At the HISS level, F occupying the oxygen site in a-InGaZnO4 cooled from the melt at 3 K/ps (in place of an O atom that had two Ga neighbors at 1.84 and 1.86 Å and one In neighbor at 2.20 Å) (remark: a learned potential made the glass; not checked against measurements; one site in one model) shows a transition level below conduction band (+1/-1) of -0.33 eV.